First-principles data

bare Cu2O(111), ordered monolayer of the carboxylic acid C13H23F3O2 (R-COOH → RCOO* + H*, R = 12,12,12-trifluorododecyl, H* on a surface anion), 3.23 molecules per nm², 1 per cell; rev-vdW-DF2 (remark: this kind of calculation missed its lab check; a non-stoichiometric surface may be more stable; protons moved, so the layer isn't quite the equation's product; includes a rearrangement of the surface); monolayer thickness (top atom of the uncoated surface to top atom of the molecules, excluding H): 12.6 Å
unmodified copper (111), ordered monolayer of the alkyne C8H6 (R-C≡CH → RCC* + ½ H2, R = phenyl), 5.21 molecules per square nanometre, with 2 in the computational cell; rev-vdW-DF2 (remark: this kind of calculation missed its lab check); monolayer thickness (top atom of the uncoated surface to top atom of the molecules, excluding H): 6.3 Å
bare (-111)-oriented monoclinic HfO2 surface, ordered monolayer of the thiol C11H22S (R-SH → RS* + H*, R = undec-10-enyl, H* on a surface anion), 4.58 molecules per square nanometre, with 2 in the computational cell; rev-vdW-DF2 (remark: this kind of calculation missed its lab check; protons moved, so the layer isn't quite the equation's product); monolayer thickness (top atom of the uncoated surface to top atom of the molecules, excluding H): 11.8 Å
bare α-Al2O3(0001) slab, ordered monolayer of the carboxylic acid C13H23F3O2 (R-COOH → RCOO* + H*, R = 12,12,12-trifluorododecyl, H* on a surface anion), 3.83 molecules per square nanometre, with 3 in the computational cell; rev-vdW-DF2 (remark: this kind of calculation missed its lab check; includes a rearrangement of the surface; a surface atom has sunk, which raises the work function, and another form may be as low); monolayer thickness (top atom of the uncoated surface to top atom of the molecules, excluding H): 14.9 Å
unmodified molybdenum (110), ordered monolayer of the phosphonic acid C12H27O3P (R-PO(OH)2 → RPO3* + H2, R = dodecyl), 4.77 molecules per square nanometre, with 1 in the computational cell; rev-vdW-DF2 (remark: this kind of calculation missed its lab check); monolayer thickness (top atom of the uncoated surface to top atom of the molecules, excluding H): 15.7 Å
bare rutile TiO2(110), ordered monolayer of the phosphonic acid C8H19O3P (R-PO(OH)2 → RPO3H* + H*, R = octyl, H* on a surface anion), 3.49 molecules per square nanometre, with 2 in the computational cell; rev-vdW-DF2 (remark: this kind of calculation missed its lab check; sensitive to the slab's thickness; protons moved, so the layer isn't quite the equation's product); monolayer thickness (top atom of the uncoated surface to top atom of the molecules, excluding H): 8.3 Å
unmodified tungsten (110), ordered monolayer of the carboxylic acid C12H24O2 (R-COOH → RCOO* + ½ H2, R = undecyl), 4.04 molecules per square nanometre, with 2 in the computational cell; rev-vdW-DF2 (remark: this kind of calculation missed its lab check); monolayer thickness (top atom of the uncoated surface to top atom of the molecules, excluding H): 13.3 Å
unmodified cobalt (0001), ordered monolayer of the sulfonic acid C12H26O3S (R-SO3H → RSO3* + ½ H2, R = dodecyl), 3.81 molecules per square nanometre, with 1 in the computational cell; rev-vdW-DF2 (remark: this kind of calculation missed its lab check); monolayer thickness (top atom of the uncoated surface to top atom of the molecules, excluding H): 12.8 Å
bare (001)-oriented monoclinic WO3 surface, ordered monolayer of the phosphonic acid C12H11O3P (R-PO(OH)2 → RPO3H* + H*, R = biphenyl-4-yl, H* on a surface anion), 3.69 molecules per square nanometre, with 2 in the computational cell; rev-vdW-DF2 (remark: this kind of calculation missed its lab check; protons moved, so the layer isn't quite the equation's product); monolayer thickness (top atom of the uncoated surface to top atom of the molecules, excluding H): 8.7 Å
unmodified ruthenium (0001), ordered monolayer of the phosphonic acid C11H25O3P (R-PO(OH)2 → RPO3H* + ½ H2, R = undecyl), 3.97 molecules per square nanometre, with 1 in the computational cell; rev-vdW-DF2 (remark: this kind of calculation missed its lab check); monolayer thickness (top atom of the uncoated surface to top atom of the molecules, excluding H): 13.4 Å
(0001) surface of β-Si3N4 with OH and NH coverages of 6.0 and 6.0 nm⁻², ordered monolayer of the silanetriol C6H8O3Si (O-H* + R-Si(OH)3 → O-Si(OH)2R* + H2O, R = phenyl), 4 molecules per square nanometre, with 2 in the computational cell; rev-vdW-DF2 (remark: this kind of calculation missed its lab check; the silanes aren't cross-linked); monolayer thickness (top atom of the uncoated surface to top atom of the molecules, excluding H): 5.5 Å
bare (-111)-oriented monoclinic ZrO2 surface, ordered monolayer of the phosphonic acid C4H11O3P (R-PO(OH)2 → RPO3H* + H*, R = butyl, H* on a surface anion), 4.51 molecules per square nanometre, with 2 in the computational cell; rev-vdW-DF2 (remark: this kind of calculation missed its lab check; a proton has passed between the heads, so the equation gives their average form); monolayer thickness (top atom of the uncoated surface to top atom of the molecules, excluding H): 7.3 Å